LiAgSc2Se3Te [P1] / DFT (PBEsol) / formation energy from the elements: -1.06 eV/atom
orthorhombic MgHg4SeTe4 [Imm2], at 4 GPa / GAM / average volume per atom: 33.3 Å³ per atom
In2STe2 [I41md] / HSE06 hybrid DFT / calculated Eg: 1.86 eV
tetragonal Cs2MoF5 [P4/mmm] / HSE06 hybrid DFT (remark: not the ground state) / formation energy from the elements: -2.77 eV/atom
tetragonal BaSr3S4 [P4/mmm] / DFT (PBEsol) / bulk modulus K: 51 GPa
InYAuAg [F-43m] / r2SCAN meta-GGA (remark: without LO-TO splitting) / highest phonon wavenumber at q = 0 (without LO–TO splitting): 156 cm-1
rhombohedral BiSc3S2Te4 [R3m] / HSE06+D3(BJ) / formation energy from the elements: -1.28 eV/atom
hexagonal close-packed Al, -1.6% uniaxial strain along [0001] / vdW-DF2 (remark: without LO-TO splitting) / highest phonon wavenumber at q = 0 (without LO–TO splitting): 284 cm-1
Ti6Al2P [P-62m] / HSE06 hybrid DFT / calculated Eg: 0.00 eV
orthorhombic Re2CoSn3 [Cmmm] / SevenNet-0 (machine-learned potential) / VRH shear modulus G: 20.04 GPa / Hill Young's modulus EH: 57.13 GPa / Poisson's ratio νH in the Hill approximation: 0.425 / polycrystalline longitudinal sound velocity: 3.760 km s⁻¹ / transverse sound velocity vt of the polycrystalline aggregate: 1.355 km s⁻¹ / θD^el: 168.9 K
tetragonal V3AgCu [I4mm] / r2SCAN meta-GGA / ρλ along the c-axis: 14.67 10⁻¹⁶ Ω m²
MnFe2Pt [I4/mmm] / PBEsol+SOC (remark: not the ground state) / DOS within ~0.2 eV of EF: 0.941 states/eV per atom / largest single-site spin moment (m_max): 3.083 μ_B / maximum on-site orbital magnetic moment (absolute value): 0.075 μ_B
tetragonal Ca4AgZn [P4/mmm] / r2SCAN meta-GGA / ρλ along the c-axis: 15.03 10⁻¹⁶ Ω m²
hexagonal V4GePN2 [P-6m2] / HSE06 hybrid DFT / lowest zone-centre optic mode frequency (negative when imaginary): 126.5 cm-1
orthorhombic InAl3As4 [Amm2] / vdW-DF-cx / calculated smallest valence-to-conduction band gap at the same k-point: 1.096 eV
orthorhombic SeO2 [P212121] / DFT (PBEsol) / lowest zone-centre optic mode frequency (negative when imaginary): 52.27 cm-1 / average high-frequency dielectric constant: 4.347 / long-wavelength index of refraction (isotropic average): 2.085 [experiment: SeO2 (P42/mbc): refractive index = 1.76 (at 589 nm)]